DFT results

Q: What does MS1 give for the (101) surface of K2SCl4Br2 in I4/m (11.3 Å film) (remark: doubtful: it includes the strain energy of another functional's geometry)?
A: The surface energy is 0.07 J/m2.

Task: estimate the vdW-DF-C09 result for the (110) surface of TiPt2Zn2 in C2/m (9.8 Å film).
Answer: density of states within about 0.2 eV of the Fermi level 0.704 states/eV per atom

Task: estimate the r²SCAN+rVV10 result for the (001) surface of CoSn4 in I41/acd (5.8 Å film).
Answer: work function 4.22 eV

Q: What does PBEsol give for AuCu2Sn3 in P-3m1?
A: The volume is 19.6 Å³/atom.